DFT results

| compound | symmetry | functional | avg. Bader vol. (Y) [Å³] | avg. Bader vol. (Au) [Å³] | avg. Bader vol. (In) [Å³] |
|---|---|---|---|---|---|
| orthorhombic Y2AuIn | Amm2, no. 38 | DFT (r2SCAN) | 17.4 | 34.5 | 33.6 |